r2SCAN on HSE06 geometries predicts that a Co interstitial defect in monoclinic HfO2 (charge +1, spin 1, about Ci symmetry, nucleus: Co with 4 O at 2.00 to 2.04 Å and 2 Hf at 2.48 Å, part of the defect and with the most spin) (remark: transition-metal guests' couplings missed their lab check; the orbital term is left out, and may be large; in a test radical the isotropic part was over 25% off the all-electron value) has an isotropic ⁵⁹Co hyperfine coupling a of -62.3 MHz and an axial ⁵⁹Co hyperfine coupling b (A∥ = a + 2b) of 39.0 MHz.